Within GGA-PBEsol, the (10-10) surface of LaRuZn (P-62m) (18.0 Å film) is found to have a work function φ of 2.94 eV.

A slab cut parallel to the (010) plane of Y3Si (about 14 Å thick, with La for the outermost Y) was studied in HSE06 (remark: doubtful: this k-mesh is coarse for a metal), where its work function φ equals 2.55 eV.

Within N12, an ultrathin sheet of CrPd2O6 (C2/m, No. 12) (3 layers) is found to have a work function φ of 7.34 eV.

the Mg5Zn4Al4 (101) surface (I4/m, No. 87) (7.6 Å film) was studied in LDA, where its work function φ equals 4.01 eV.

the Pt2Cu (001) surface (Cmcm, No. 63) (3.9 Å film) was studied in r²SCAN+SOC, where its work function φ equals 5.42 eV.

Within WC, the Co4NiCu2 (11-20) surface (R3m, No. 160) (6.1 Å film) is found to have a work function φ of 4.30 eV.

the Pt3Ag2 (10-11) surface (R-3m, No. 166) (9.6 Å film) was studied in HSE06, where its work function φ equals 4.92 eV.

Within BEEF-vdW, the (001) surface of Pd2B (Pnnm) (6.2 Å film) is found to have a work function φ of 5.12 eV.

the rutile ruthenium oxide (100) surface (8.9 Å film) was studied in LDA, where its work function φ equals 5.99 eV. In the lab, RuO2 (P42/mnm) shows a work function of 4.8 eV.

the inverse Heusler Fe2CoSi (110) surface (F-43m, No. 216) (3.9 Å film) was studied in HISS (remark: doubtful), where its work function φ equals 4.70 eV.

A neutral Te vacancy in a sheet of Ti2SiAsTe2 (24-atom cell) was studied in HISS (remark: doubtful), where its work function φ equals 4.76 eV.

the LaRhNiP2 (100) surface (P4/nmm, No. 129) (6.1 Å film) was studied in r²SCAN, where its work function φ equals 3.70 eV.

Within r²SCAN, the ZnIr2Sn2 (11-20) surface (P-3m1, No. 164) (8.7 Å film) is found to have a work function φ of 4.71 eV.

the TiRuRhAl (110) surface (F-43m, No. 216) (4.3 Å film) was studied in WC, where its work function φ equals 4.70 eV.

the BaPd4B (001) surface (Pnma, No. 62) (6.0 Å film) was studied in v2-sregTM, where its work function φ equals 2.95 eV.

the Ca3Ni4In4 (001) surface (I-43m, No. 217) (3.8 Å film) was studied in r²SCAN, where its work function φ equals 4.37 eV.

Within GGA-PBEsol, the Ta4VMn5 (101) surface (P4/mmm, No. 123) (11.7 Å film) is found to have a work function φ of 4.00 eV.

The (110) surface of VPd2Ag (P4/mmm) (3.9 Å film) was studied in HSE06, where its work function φ equals 4.48 eV.

A slab cut parallel to the (100) plane of V3Rh7 (about 13 Å thick ({110} on the underlying cubic axes)) was studied in GGA-PBEsol, where its work function φ equals 4.33 eV.

The (110) surface of Ti7Mn2 (C2/m) (11.5 Å film) was studied in LDA, where its work function φ equals 3.48 eV.

The (001) surface of Ba4InO (I41/a) (13.5 Å film) was studied in r²SCAN+rVV10, where its work function φ equals 2.11 eV.

the Ba2MgSn6 (10-10) surface (P-3m1, No. 164) (12.0 Å film) was studied in r²SCAN+rVV10+SOC, where its work function φ equals 2.93 eV.

Within HISS, a slab cut parallel to the (100) plane of YCu2Si2 (about 8 Å thick) is found to have a work function φ of 4.24 eV.

Within rev-vdW-DF2, the (110) surface of HfPdAgAl (F-43m) (13.6 Å film) is found to have a work function φ of 4.43 eV.

The (110) surface of LaPd2GeSb (P4/nmm) (8.9 Å film) was studied in r²SCAN+SOC, where its work function φ equals 4.11 eV.

A slab cut parallel to the (0001) plane of Ti4In3 (about 12 Å thick ({0001} on the underlying hexagonal axes), with Zn for the outermost In) was studied in r²SCAN, where its work function φ equals 4.08 eV.

Within LDA, the Sc2W2C3 (001) surface (C2/m, No. 12) (10.3 Å film) is found to have a work function φ of 4.58 eV.

Within HSE06, the HfTa2MoC3 (11-20) surface (R3m, No. 160) (6.2 Å film) is found to have a work function φ of 3.70 eV.

Within r²SCAN, the EuGe2-type barium silicide (10-11) surface (11.6 Å film) is found to have a work function φ of 2.96 eV.

A (100) film of La5Ir2Zn5 (about 12 Å thick (on the ordered crystal's own axes)) was studied in HSE06, where its work function φ equals 2.61 eV.

the La2Pt2In (100) surface (P4/mbm, No. 127) (11.8 Å film) was studied in GGA-PBEsol, where its work function φ equals 2.78 eV.

Within r²SCAN+rVV10, the WNi3Zn2 (101) surface (P4/mmm, No. 123) (12.9 Å film) is found to have a work function φ of 4.57 eV.